compound	case	method	remark	result
thermal ALD of Ir on Ir(111) from Ir(CH2CHCHCH2)Cp, then O2, then CH3OH	doses: 10 Pa for 2 s then 100 Pa for 10 s then 100 Pa for 10 s, with 5 s purges	a mean-field microkinetic model on r2SCAN+rVV10//rev-vdW-DF2 (worse than guessing on published processes)	this model missed its lab check; the model has no sink for the precursor's carbon, so any that stays limits growth; self-limited growth	net Ir atom uptake per ALD cycle at 300 °C 1.7 atoms/nm²; net Ir atom uptake per ALD cycle at 400 °C 0.19 atoms/nm²
thermal ALD of IrSi on Si-terminated IrSi(011) (axes b < a < c) from Ir(C2H4)2Cp, then SiCl4, then H2	doses: 10 Pa for 2 s then 100 Pa for 10 s then 100 Pa for 10 s, with 5 s purges	a mean-field microkinetic model on rev-vdW-DF2 (worse than guessing on published processes)	this model missed its lab check; growth from the precursor alone may be false; the model has no sink for the precursor's carbon, so any that stays limits growth; self-limited growth, off the film's composition, with solid C favoured	net Ir atom uptake per ALD cycle at 300 °C 1.8 atoms/nm²; net Si atom uptake per ALD cycle at 300 °C 0.31 atoms/nm²